Simulation summary

We ran r2SCAN on PBEsol geometries on randomly distributed Al vacancies in Al5W [P6322] (6.2 per 100 lattice sites, or 8% of the Al sites) (remark: many defects may have changed form on relaxing) and found that its rough proportion of the projected density of states (PDOS) at the Fermi energy due to aluminum is 27 % and its rough proportion of the projected density of states (PDOS) at the Fermi energy due to tungsten is 73 %.
When Al at the symmetric (11-21)[1-100] tilt GB in Ru (hcp) (substituting for Ru, 4.77 solute atoms per nm²) is calculated with LAK + Landauer transport (remark: the same calculation in r2SCAN missed its lab check on pure metals' clean boundaries; the solute changed the boundary's structure; may not be converged), the solute-induced increase in specific grain boundary resistance is 0.26 fΩ m², the areal resistance is 0.658 fΩ m², the mean electron reflection probability is 50.9 % and the Landauer–Büttiker conductance per unit area is 0.7731 ×10¹⁵ S/m².
When a freestanding 0.44 nm (100) film of Ru2Si [Pnma] (10 atomic layers, both faces Ru-terminated and cut 0.18 Å above the next Si layer) is calculated with r²SCAN (remark: not checked against measurements; magnetic here, unlike the bulk, perhaps spuriously), the E − E_bulk per atom (0 K, μ of excess atoms set to that of diamond-cubic Si) is 0.744 eV per atom and the surface energy per nominal area at 0 K (excess atoms referenced to diamond-cubic Si) is 2.01 J/m2.
We ran r2SCAN+rVV10 on rescaled rev-vdW-DF2 geometries on substitutional Ni at a lattice site 2.2 Å below the stepped Rh(211) surface (remark: the same calculation in rev-vdW-DF2 missed its lab check on pure metals; the slab may have a lower magnetic state) and found that its E_sub (Ni replacing Rh, vs. solid Rh and FM solid Ni) is 0.11 eV and its energy of the impurity at this site relative to the same kind of site 4.5 Å deep (negative means more stable here) is -0.18 eV.
When a V_O–F complex near the a-Al2O3/bixbyite In2O3(001) interface (5.2 Å into the amorphous Al2O3 from interface 1) is calculated with r²SCAN (remark: one site in one model; a nearby site is lower; a lower state of another sort isn't counted; a lower structure may be missing; includes a wider rearrangement of the stack; not checked against measurements), the reaction energy of defect passivation against F2 molecules, with EF half the band gap below the conduction band edge of bixbyite-structured In2O3 (negative for an exothermic reaction) is -6.21 eV and the passivation reaction energy (negative if exothermic) from HF, releasing 1/2 H2 (Fermi level at mid-gap of bixbyite In2O3) is -3.40 eV.
When the gas-phase dissociation Se(OH)(OiPr) → Se(OiPr) + OH is calculated with CCSD(T)//ωB97X-D3(BJ) (remark: not checked against measurements), the bond cleavage energy at 0 K is 2.88 eV.
When the intermediate in the aqueous cleavage of the Ga-N bond of Ga(OH)2(H2O)-NH2 (a cluster model of GaN) by HF (3 further explicit waters, etchant at 1 mol/L, a path on which the metal first binds the new group; at this point: with the bond whole and a new group other than water on the metal) is calculated with ωB97M-V/SMD//B3LYP-D4, the Ga–N(leaving group) Wiberg bond index is 0.49, the partial charge on the central Ga from IAO population analysis is 1.43 e, the IAO charge on the leaving N is -0.80 e and the Wiberg index of the Ga–F bond just formed is 0.57.
When a rearranged form of bare monoclinic HfO2(001), after replacing 5.7 O per nm² by 2 Cl each (1.05 nm² cell) is calculated with r2SCAN+rVV10 (remark: a rebuilt layer, which a real surface needn't reach), the number of broken back bonds per cell is 7.
When V_O near the SiO2/GaN interface on the polar faces of GaN (4.4 Å into the amorphous SiO2 from interface 1, the Ga face, (0001), of GaN against SiO2, at a site bonded to 2 Si) is calculated with HSE06 (remark: one site in one model; a metastable level; a nearby site is lower; a lower state of another sort isn't counted; this method missed its lab check; includes rebonding), the mass-weighted atomic displacement on charge capture or emission, ΔQ (+1/0) is 17.4 amu^½ Å.
We ran HSE06 (relaxed in HSE06) on substitutional F on the O site in amorphous Ga-Zn-O (Ga:Zn = 5:1) (at an O site originally bonded to Ga at 1.83 Å, Ga at 1.86 Å, Ga at 1.93 Å) (remark: a learned potential made the glass; not checked against measurements; one site in one model) and found that its reaction energy Er for occupying the vacant O site from ½F2 (charge state going from 0 to +1, electron chemical potential at the CBM, negative if downhill) is -3.36 eV and its reaction energy Er for occupying the vacant O site from ½F2 (charge state going from +2 to +1, electron chemical potential at the CBM, negative if downhill) is -5.62 eV.
We ran ωB97X-D3(BJ) on gaseous MgH(NMe2)⁺ (doublet, cation of: (dimethylamido)hydridomagnesium) and found that its ZPVE is 2.321 eV.
When a Ga_Si center in α-quartz SiO2 (charge +1, spin 1, about C1 symmetry, nucleus: O with 2 Si at 1.59 to 1.64 Å, 2.48 Å from the atom with the most spin) is calculated with PBEsol on HSE06 geometries (remark: HSE06, which gave the structure, may spread the hole too far), the isotropic hyperfine interaction with the oxygen-17 nucleus is -1.43 MHz, the axial component of the ¹⁷O hyperfine tensor, (A∥ − A_iso)/2 is -10.6 MHz and the Voronoi atomic spin population ρ is 0.131 electrons.
We ran transition-state theory on r2SCAN+rVV10 on bis(ethylbenzene)molybdenum adsorbed on a full inhibitor layer of butanal (bound by butanal → C4H8O*; 0.9 per nm²) on amorphous Si3N4 with 4.3×10¹⁴ cm⁻² NH2 and 4.3×10¹⁴ cm⁻² NH (1.16 nm² cell, gas at 10 Pa) (remark: not checked against measurements; crowded by its periodic images; one patch of a glass that a learned potential made; the slab has a lower form; with estimated vibrations) and found that its log10 of the equilibrium fractional coverage by the intact molecule at 250 °C, ignoring reactions is -4.7.
We ran rev-vdW-DF2//r2SCAN+rVV10 on the reaction Cl* + H* → HCl(g) (recombinative desorption) at neighbouring atoms of two dimers in one row (Ge-Cl and Ge-H) on Ge(001)-(2×1):H (H-capped apart from the reacting sites, first atom dimer-bonded to one B) (no H on B, 2.56 nm² cell) (remark: not checked against measurements) and found that its E_rxn to fully separated products is 1.77 eV.
We ran r2SCAN+rVV10//rev-vdW-DF2 on the loss of one O atom from adsorbed HCOOH to the Mo(321) surface, leaving CHOH* and O* (remark: not checked against measurements) and found that its ΔE_rxn (species adsorbed separately) is -1.12 eV.
When hydrogen interstitial (H_i) in amorphous Ga-Zn oxide with Ga:Zn = 1:5 (mean over samples) is calculated with HISS (remark: a learned potential made the glass; not checked against measurements), the position of the (+1/-1) defect level below the bottom of the conduction band (energetically most favourable site for each charge, hydride centres only at -1) is -0.24 eV.
When an O atom (bonded to 2 Si at 1.61 to 1.62 Å with an angle of 122°; 3.3 Å from the defect's centre; 0.5 Å into the amorphous SiO2 from the interface) at a Si dangling bond (backed by three Si, a centre of the Pb family) (charge 0; spin moment 1 μB; 2.2 Å into the Si from the interface) in a stack of SiO2 on Si(110) (model 2) is calculated with PBEsol ΔSCF on HSE06 geometries (remark: atoms' shifts narrowly missed their lab check; one small model of the interface), the initial-state term of ΔEB(O 1s) relative to the same atom in the defect-free model is -0.02 eV and the core-hole screening contribution to the O 1s shift with respect to the same atom in the absence of the defect is -0.03 eV.
When the C54 TiSi2 61° (2 4 -3)/(-1 -5 3) asymmetric GB (with a the shortest axis and c the longest) is calculated with PBEsol + Landauer transport (remark: the same calculation in r2SCAN missed its lab check on pure metals' clean boundaries), the areal resistance is 2.12 fΩ m², the mean electron reflection probability for incidence from the (2 4 -3) grain is 57.4 %, the mean electron reflection probability for incidence from the (-1 -5 3) grain is 56.7 % and the Landauer–Büttiker conductance per unit area is 0.2687 ×10¹⁵ S/m².
We ran r2SCAN+rVV10 with HSE06 band edges on Sn on Se's site in 2H-WSe2 [P63/mmc] (remark: a charge may not be stable) and found that its most positive stable charge is 1 e.
We ran r2SCAN with HSE06 band edges on a Zr_Mg center in ordered Mg0.125Zn0.875Se [F-43m] (an ordered alloy) and found that its ZPL (h⁺ capture at q = +1) is 1.50 eV, its reorganization energy for hole capture by the q = +1 defect is 0.27 eV, its average phonon energy for hole capture in charge state +1 is 25 meV, its lower bound on the Huang–Rhys factor S for hole capture in charge state +1 is 10.6, its classical barrier height Eb for nonradiative h⁺ capture at q = +1 is 1.42 eV and its PL FWHM (300 K, hole capture, initial charge +1) is 0.29 eV.
We ran r²SCAN on Y-doped wurtzite ZnO with Y on 8.33% of cation sites and charge-compensating vacancies on 4.17% of cation sites (stress-free, one quasi-random Zn42Y4O48 cell) (remark: not checked against measurements; functionals disagree widely) and found that its thickness coupling coefficient kt² is 4.2 %.
We ran ωB97X-D3(BJ) on an intermediate of the gas-phase ligand exchange Ta(CH3)3Cl2 + AlH3 → TaH(CH3)3Cl + AlH2Cl (singlet, with both the old and the new bonds) and found that its entropy minus the summed entropies of the isolated reactants, all at 1 bar and 298 K is -157.2 J/(mol K), its length of the extra tantalum-aluminum bond connecting the two reaction partners is 3.09 Å, its Mayer bond order of the additional Ta–Al bond between the two reactants is 0.23 and its Hirshfeld partial charge summed over the first reactant's atoms is 0.07 e.
We ran ωB97M-V//ωB97X-D3(BJ) on the gas-phase dissociative electron attachment e⁻ + Ga(allyl)Me → GaMe + allyl⁻ (remark: not checked against measurements) and found that its thermochemical threshold at 0 K is 0.24 eV.
We ran r2SCAN+rVV10 on r2SCAN geometries on an Mo atom dissolved interstitially in amorphous AlN (charge +1, Fermi level at mid-gap, mean over cells' lowest sites) (remark: not checked against measurements; a learned potential made the glass) and found that its formation energy with μ_Mo = E(bulk Mo) is 3.20 eV and its formation energy with μ_Mo set to the energy of an isolated Mo atom is -2.78 eV.